optB88-vdW//rev-vdW-DF2 run on O2* on Al/Cu-terminated η2-CuAl(001), Miller indices in the b < c < a setting (remark: the same calculation in rev-vdW-DF2 missed its lab check on binding energies; some starts fell apart, so it may be short-lived) finished: adsorption free energy in the harmonic approximation at 200 °C and 10 Pa = -2.48 eV, adsorption free energy in the harmonic approximation at 300 °C and 10 Pa = -2.24 eV, adsorption free energy in the harmonic approximation at 400 °C and 10 Pa = -2.00 eV